First-principles data

[GGA-PBEsol] trigonal terbium(III) oxide (No. 164), +1% biaxial strain in the (0001) plane: a-axis lattice constant = 3.705 angstrom, c-axis length = 5.696 angstrom, calculated density = 8.971 g cm⁻³, average nearest-neighbor distance ⟨dNN⟩ = 2.289 angstrom, minimum first-shell distance around Tb = 2.222 angstrom, maximum first-shell bond length around terbium = 2.557 angstrom [lab value: unstrained Tb2O3 (cubic, Ia-3): density 7.81 g/cm³]
[HSE06+D3] WS2 (P-6m2), +1.5% biaxial strain in the (0001) plane: a-axis lattice constant = 3.190 angstrom, c-axis length = 19.31 angstrom, calculated density = 7.256 g cm⁻³, average nearest-neighbor distance ⟨dNN⟩ = 2.402 angstrom, minimum first-shell distance around W = 2.401 angstrom, maximum first-shell bond length around tungsten = 2.402 angstrom [lab value: unstrained WS2 (tungstenite, hexagonal, P63/mmc): density 7.5 g/cm³ (283 K)]
[r²SCAN] hexagonal Al3 Ir2 (No. 194), at 6 GPa: a-axis lattice constant = 3.779 angstrom, calculated density = 9.758 g cm⁻³, average nearest-neighbor distance ⟨dNN⟩ = 2.467 angstrom, mean distance d_avg of the 8 nearest atoms from the Ir site = 2.544 angstrom
[GGA-PBEsol] hexagonal lanthanum fluoride (No. 194), +1% uniaxial strain along [0001]: a-axis lattice constant = 4.115 angstrom, c-axis length = 7.355 angstrom, calculated density = 6.031 g cm⁻³, average nearest-neighbor distance ⟨dNN⟩ = 2.401 angstrom, minimum first-shell distance around F = 2.376 angstrom, maximum first-shell bond length around fluorine = 2.685 angstrom [lab value: unstrained LaF3 (P63/mmc): a = 4.149 Å (290 K, Z=2 subcell); unstrained LaF3 (hexagonal, P-3c1): density 5.9 g/cm³ (298 K)]
[r2SCAN+rVV10] 3R graphite (carbon), at 8 GPa: a-axis lattice constant = 2.443 angstrom, c-axis length = 9.029 angstrom, calculated density = 2.565 g cm⁻³, average nearest-neighbor distance ⟨dNN⟩ = 1.410 angstrom, minimum first-shell distance around C = 1.410 angstrom, maximum first-shell bond length around carbon = 1.410 angstrom [lab value: C (graphite β, rhombohedral, R-3m) at ambient pressure: a = 2.461, c = 10.061 Å (hexagonal axes); C (phase not stated) at ambient pressure: density 3.52 g/cm³ (denser of two forms listed)]
[GGA-PBEsol] orthorhombic P6 Sr1 (No. 70), at 2 GPa: a-axis lattice constant = 5.116 angstrom, length of lattice vector b = 10.77 angstrom, c-axis length = 19.21 angstrom, calculated density = 3.431 g cm⁻³, average nearest-neighbor distance ⟨dNN⟩ = 2.363 angstrom, minimum first-shell distance around Sr = 2.971 angstrom
[r2SCAN+rVV10] monoclinic Ir1 Mn1 O4 (No. 10), +1% biaxial strain in the (100) plane (remark: doubtful): a-axis lattice constant = 4.588 angstrom, length of lattice vector b = 3.026 angstrom, c-axis length = 5.198 angstrom, calculated density = 7.716 g cm⁻³, average nearest-neighbor distance ⟨dNN⟩ = 1.940 angstrom, minimum first-shell distance around Mn = 1.916 angstrom
[r²SCAN] monoclinic Au1 Zn5 (No. 11), -0.75% biaxial strain in the (010) plane: a-axis lattice constant = 3.786 angstrom, length of lattice vector b = 8.037 angstrom, c-axis length = 5.889 angstrom, calculated density = 9.765 g cm⁻³, average nearest-neighbor distance ⟨dNN⟩ = 2.607 angstrom, minimum first-shell distance around Zn = 2.575 angstrom